According to rev-vdW-DF2, the band of the symmetric Si-C stretch of CH3 bonded to Si (mixed with the Si-O stretch of O bonded to C and Si; motion of the slab's own bonds; one mode per cell) at the reacting site after the step O-H* + SiMe3(OMe) → O-SiMe2(OMe)* + CH4 on alpha-cristobalite SiO2 (101) surface carrying 4.9 × 10¹⁴ single silanols/cm² (1.6 nm² per periodic cell) (remark: the product may have lower forms) has a mean length of the bonds involved in the stretch of 1.857 Å.